{"compound": "pristine copper (111) substrate", "system": "surface Cu atom (bonded to 9 Cu, and to O of the adsorbate; 0.1 Å above the adsorbate-free surface's top heavy atom; one of 5 alike) beside reacted Ge(OMe)4 (split into C3H9GeO3 (on Cu) and CH3O (on Cu)), coverage 1.14 per nm²", "method": "RPBE ΔSCF on r2SCAN+rVV10 geometries", "remark": "its lab check passed, but had no case like this; other products may be lower", "Cu 2p3/2 binding energy (referenced to the Fermi level, calibrated to one measured line) [eV]": 932.46, "Cu 2p3/2 relative binding energy (substrate line set to zero) [eV]": -0.35}